First-principles data

crystal, symmetry, case, theory, remark, result
β-Ga2O3, C2/m, "Ca on the Ga site neighboring a vacancy on the Ga sublattice, 4-fold O-coordinated Ga site (mean distance 1.84 Å) and 6-fold O-coordinated Ga site (mean distance 2.00 Å), total magnetic moment 1 μB for q = +1 and 2 μB for q = 0", HISS + one-dimensional multiphonon theory with HSE06 coupling, "the same atoms are lower as another defect; the spin is unsure; may be a broken-symmetry spin state; the host also self-traps holes; such values missed their lab check badly, and real capture can be far faster", "direct multiphonon hole capture cross-section at 300 K, charge state 0 8.1e-16 cm²"
OH-terminated α-cristobalite SiO2(101) with 4.9 single Si-OH groups per nm², -, "band of the O-H stretch of OH bonded to Zr (the 3rd highest in wavenumber of 3 such; one mode per cell) at the reacting site before the step Zr-O-H* + Hf(NMe2)4 → Zr-O-Hf(NMe2)3* + HNMe2 (earlier: ZrCl4 binds at O-H and loses Cl as HCl, then H2O replaces the grafted group's Cl with OH, releasing HCl (three times)), cell area 1.6 nm²", rev-vdW-DF2, not checked against measurements, per-cell infrared absorption intensity for light polarized normal to the surface 17 km/mol
8-formula-unit SrTiO3 perovskite supercell with 2 Ba substituted for Sr and 2 Zr for Ti, -, "one SQS cell, fully relaxed to zero stress, Cc symmetry, pseudocubic axes with a ≤ b ≤ c, single domain at 0 K, constant strain", GGA-PBEsol, "the same calculation in r2SCAN+rVV10 missed its lab check; the cell is polar, so this may be a frozen ferroelectric's response; omits the quantum motion that keeps real SrTiO3 non-polar", minimum eigenvalue of the total (electronic + ionic) dielectric tensor 41.1; principal static dielectric constant ε2 (ε1 ≤ ε2 ≤ ε3) 79.3; static relative permittivity εr (maximum principal value) 82.6
H-covered Ge(100)-p(2×1) with all dimers doubly occupied (one H per dimer Ge), -, "surface Ge atom (bonded to 3 Ge, and to Si of the adsorbate; 0.1 Å above the adsorbate-free surface's top heavy atom) beside the adsorbed product of the step Ge-H* + SiH(NMe2)3 → Ge-SiH(NMe2)2* + HNMe2, adsorbate coverage of 0.78 per nm²", PBEsol ΔSCF on r2SCAN+rVV10 geometries, "its lab check passed, but had no case like this; a 3p hole stands in for the 3d one; the product may have lower forms", binding energy Eb of the germanium 3d5/2 level with respect to the vacuum level of the surface without adsorbates (calibrated to one measured line) 33.57 eV; Ge 3d5/2 binding energy shift relative to the substrate peak -0.13 eV
β-Si3N4(0001) terminated with 6.0 NH2 and 6.0 NH groups per nm², -, "reaction N-SiH2Cl* + H → N-SiH2* + HCl (ligand's removal by a hydrogen atom; following N-H* + SiH2Cl2 → N-SiH2Cl* + HCl; the grafted Si is bonded to one NH of the surface), 1.50 nm² surface cell", transition-state theory on r2SCAN+rVV10, not checked against measurements; a lower path may exist, "log10 of the reaction rate per free site in s⁻¹ from the gas at 1 Torr and 100 °C -2.2; log10 of the reaction rate per free site in s⁻¹ from the gas at 1 Torr and 200 °C -0.6; log10 of the reaction rate per free site in s⁻¹ from the gas at 1 Torr and 300 °C 0.5; log10 of the reaction rate per free site in s⁻¹ from the gas at 1 Torr and 400 °C 1.2; log10 k (s⁻¹) for barrier crossing from the adsorbed state, 100 °C 3.3; log10 k (s⁻¹) for barrier crossing from the adsorbed state, 200 °C 5.3"
HfZrO4, Pc, "La on Zr's site next to a vacancy of O, polar orthorhombic phase, Hf and Zr in alternate (001) planes, charge +1, on the O site with 2 Zr at 2.04 to 2.16 Å and 1 Hf at 2.13 Å", r²SCAN, such values missed their lab check, "initial-state O 1s BE shift vs. pristine bulk (one atom, 2.4 Å from defect center) -0.03 eV; initial-state O 1s BE shift vs. pristine bulk (one atom, 2.5 Å from defect center) 0.55 eV; initial-state O 1s BE shift vs. pristine bulk (one atom, 2.6 Å from defect center) -0.04 eV; initial-state O 1s BE shift vs. pristine bulk (one atom, 2.7 Å from defect center) -0.14 eV; initial-state ΔEB(O 1s), defective minus perfect crystal, for a single atom 2.8 Å from the defect centre (lower signed value of 2 site types there) -0.04 eV; initial-state O 1s core-level binding energy shift relative to the pristine crystal for an atom 2.8 Å from the defect center (higher value of 2 inequivalent site types at that distance) 0.34 eV"
monoclinic HfO2, P21/c, "Ca on Hf's site next to W on Hf's site, charge +1, spin 1/2, about C1 symmetry, nucleus: O with 2 Hf at 2.09 to 2.22 Å and 1 Ca at 2.27 Å, with the most spin", HSE06, this charge is never the stable one, principal component of A(¹⁷O) with the smallest absolute value 80.2 MHz; oxygen-17 hyperfine interaction tensor eigenvalue with the middle absolute value 81.3 MHz; largest-magnitude principal value of the ¹⁷O hyperfine tensor -291 MHz; A_iso^core(¹⁷O) 105 MHz
vapor-phase ligand metathesis of Si(CH3)3(OCH3) with Al(CH3)3 giving Si(CH3)4 and Al(CH3O)(CH3)2, -, -, PBE0-D3(BJ)//ωB97X-D3(BJ), not checked against measurements, ΔH‡(298 K) relative to separated reactants on the singlet surface 42.7 kJ/mol